{"compound": "BiIrTi6", "space_group": "Pm-3", "system": "Cu(Ir), substitution level 1/4", "method": "PBEsol+DMFT", "max. long-lived d moment (PM state) [μB]": 0.173, "highest instantaneous on-site magnetic moment of the d electrons [μB]": 1.673}
{"compound": "Fe5Ga (100)", "space_group": "Cmmm", "system": "slab thickness = 7.8 Å", "method": "MACE-MPA-0 (machine-learned potential)", "specific surface energy [J/m2]": 2.2}
{"compound": "lithium niobite (LiNbO2)", "system": "Al(Nb), substitution level 1/8", "method": "r2SCAN meta-GGA", "ΔE_sub [eV]": 2.4}
{"compound": "AgAu3Cs4", "space_group": "Pmm2", "system": "neutral V(Cs) (next to 7 Au), 32-atom supercell", "method": "DFT (PBEsol)", "computed highest occupied to lowest unoccupied eigenvalue gap [eV]": 0.000}
{"compound": "Co2P2Zr", "system": "film, in (100) orientation,, slab thickness of about 7 Å, indexed in the ordered cell, Co atoms nearest the surface replaced with Cu", "method": "r2SCAN meta-GGA", "near-Fermi-level density of states (DOS, window half-width ≈ 0.2 eV) [states/eV per atom]": 0.528}
{"compound": "Co3Ga4Mn (110)", "space_group": "P4/mmm", "system": "slab thickness = 5.9 Å", "method": "HSEsol", "remark": "doubtful", "spin polarisation in the vicinity of the Fermi level [%]": -11.39}
{"compound": "Br4HgPb2 (110)", "space_group": "C2/m", "system": "slab thickness = 8.4 Å", "method": "HSEsol", "E_vac − E_VBM [eV]": 6.4}
{"compound": "Zr2Nb2C3", "space_group": "C2/m", "system": "(001) surface, 10.7 Å film", "method": "r2SCAN meta-GGA", "specific surface energy [J/m2]": 2.3}
{"compound": "BiPSr2Zn", "space_group": "P2_1/m", "method": "DFT (PBEsol)", "bulk modulus [GPa]": 34}
{"compound": "Au5Pt (010)", "space_group": "Cmmm", "system": "slab thickness = 11.9 Å", "method": "HSE03", "computed energy band gap [eV]": 0.0}
{"compound": "ThRhSb", "space_group": "F-43m", "method": "r2SCAN meta-GGA", "lattice constant a [Å]": 6.703, "observed": "a = 6.663 Å (MgAgAs type)"}
{"compound": "C5Hf4Ti", "system": "film, in (100) orientation,, slab thickness ca. 7 Å, Miller indices {310} in the underlying cubic lattice, B substitution at the outermost C positions", "method": "HSEsol+SOC", "computed energy band gap [eV]": 0.0}